First-principles data

## CsSnH2Br in Cm
HSE results
volume: 30.7 Å³ per atom

## Ba2SrSO6 in Fm-3m, external pressure of 4.5 GPa
HSE results
theoretical band gap: 5.77 eV

## InGa2B2As5 in Imm2
HLE16 results
hole mass (harmonic mean over directions): 0.129 m_e

## MgHfRhGa in F-43m
revTPSS results
volume: 16.5 Å³ per atom

## Al5AsSb4 in R3m, +1% [1-100] uniaxial strain
GGA-PBEsol results
volume: 28.0 Å³ per atom

## TiO2(B) in C2/m, +1.5% [001] uniaxial strain
HSE results
theoretical smallest direct gap: 4.575 eV
observed: unstrained TiO2 (anatase, I41/amd): smallest direct gap = 3.5 eV

## MAX-phase Nb2GaC, +1.2% biaxial strain parallel to (11-20)
PET-MAD-S 1.6 (machine-learned potential) results
volume: 14.7 Å³ per atom

## AuFeI4 in I-4
AM05 results
remark: not the ground state
elastic constant C13: 9.06 GPa
elastic constant C33: 15.20 GPa
elastic constant C44: 7.63 GPa
largest spin moment on one atom: 3.467 μB
Poisson's ratio (Hill average): 0.305
longitudinal speed of sound in a polycrystal: 1.645 km/s